Simulation summary

Within r2SCAN, PaLaRa2O6 (space group C2/m) is found to have an occupation n_5f per Pa atom of 1.5, an occupied Pa 5f band center relative to the valence band maximum of -1.42 eV, an occupation n_2p per O atom of 4.9 and an occupied O 2p band center relative to the valence band maximum of -1.58 eV.
GaTi8Si2 (space group C2/m) was studied in r2SCAN, where its occupation n_3p per Si atom equals 3.2 and its band center ε_3p − EF of occupied Si states equals -3.22 eV.
Within r2SCAN+rVV10, Pr(HPO3)(H2PO2)·2H2O (space group P212121) is found to have an occupation n_2p per O atom of 5.0 and an occupied O 2p band center relative to the valence band maximum of -2.52 eV.
Within r2SCAN+rVV10, CdTlK2Br6 (space group P2_1/c) is found to have an occupation n_3p per K atom of 6.0, a band center ε_3p − EF of occupied K states of -13.03 eV, an occupation n_6s per Tl atom of 1.6, a band center ε_6s − EF of occupied Tl states of -4.85 eV, an occupation n_6p per Tl atom of 1.2 and an occupation n_4d per Cd atom of 10.
BiScIn2S6 (space group P21/m) was studied in r2SCAN+rVV10, where its occupation n_5p per In atom equals 1.6, its occupation n_3p per S atom equals 4.7 and its occupied S 3p band center relative to the valence band maximum equals -1.94 eV.
C12H9ClN2O2Ru (space group P-1) was studied in r2SCAN+rVV10, where its occupation n_2p per C atom equals 2.7, its occupied C 2p band center relative to the valence band maximum equals -5.33 eV, its occupation n_2p per O atom equals 4.4, its occupied O 2p band center relative to the valence band maximum equals -5.95 eV, its occupation n_3p per Cl atom equals 5.6 and its occupied Cl 3p band center relative to the valence band maximum equals -1.00 eV.
La3MgN (space group Pmmm) was studied in r2SCAN+rVV10, where its occupation n_5d per La atom equals 2.1, its band center ε_5d − EF of occupied La states equals -1.35 eV, its occupation n_4f per La atom equals 0.1, its band center ε_4f − EF of occupied La states equals -1.64 eV, its occupation n_2p per N atom equals 3.9 and its band center ε_2p − EF of occupied N states equals -3.13 eV.
In5Ir2Ca (space group Immm) was studied in r2SCAN, where its occupation n_5d per Ir atom equals 8.2, its band center ε_5d − EF of occupied Ir states equals -2.32 eV, its occupation n_5s per In atom equals 1.1, its band center ε_5s − EF of occupied In states equals -5.78 eV, its occupation n_5p per In atom equals 2.1 and its band center ε_5p − EF of occupied In states equals -3.41 eV.